With ωB97X-D3(BJ), we obtain for the transition state of the gas-phase reaction HfCl4 + C6H5OH → Hf(OC6H5)Cl3 + HCl (singlet path; second reactant: a molecular model of a phenolic hydroxyl; surface modeled: an oxidised carbon mask, or a resist) an imaginary frequency magnitude of 500 cm^-1 and a Hirshfeld group charge Q of the atoms originating from the first reactant of -0.01 e.
Calculations on the gas-phase ligand-exchange TS for TiF4 + SiH2Cl2 → TiHF3 + SiHCl2F (singlet path) with ωB97X-D3(BJ) yield an imaginary frequency magnitude of 78 cm^-1, a Ti···Si separation in the additional bonding contact between the reactants of 2.74 Å, a Mayer bond order of the additional Ti–Si bond between the two reactants of 0.25, a Ti···Cl separation in the additional bonding contact between the reactants of 2.73 Å, a Mayer bond order of the additional Ti–Cl bond between the two reactants of 0.33 and a Hirshfeld group charge Q of the atoms originating from the first reactant of -0.09 e.
Calculations on the transition state of the gas-phase protolysis WH2Cp2 + HCl → WHCp2Cl + H2 (singlet path) with ωB97X-D3(BJ) yield an imaginary frequency magnitude of 629 cm^-1, a W···H separation in the additional bonding contact between the reactants of 2.39 Å, a Mayer bond order of the additional W–H bond between the two reactants of 0.16 and a Hirshfeld group charge Q of the atoms originating from the first reactant of 0.53 e.
Calculations on the transition state of the gas-phase reaction RuCp2 + Si(CH3)(OSiH3)3 → Ru(CH3)Cp + Si(OSiH3)3(cyclo[CHCHCHCHCH]) (singlet path; second reactant: a molecular model of a methyl; surface modeled: a low-k organosilicate) with ωB97X-D3(BJ) (remark: another of the model's groups binds in the highest saddle, which may lie too low) yield an imaginary frequency magnitude of 405 cm^-1, a Ru···Si separation in the additional bonding contact between the reactants of 2.93 Å, a Mayer bond order of the additional Ru–Si bond between the two reactants of 0.13, a Ru···O separation in the additional bonding contact between the reactants of 2.15 Å, a Mayer bond order of the additional Ru–O bond between the two reactants of 0.21 and a Hirshfeld group charge Q of the atoms originating from the first reactant of 0.28 e.